Calculated properties

| crystal | space group | case | method | Seebeck coefficient at 300 K (doping 1e+18 per cm³) [μV/K] | Seebeck coefficient at 300 K (doping 1e+19 per cm³) [μV/K] | Seebeck coefficient at 300 K (doping 1e+20 per cm³) [μV/K] | Seebeck coefficient at 300 K (doping 1e+21 per cm³) [μV/K] |
|---|---|---|---|---|---|---|---|
| orthorhombic Lu2ZrO5 | Cmcm, #63 | positive charge carriers (holes) | r²SCAN with spin–orbit coupling | 654 | 456 | 262 | 93 |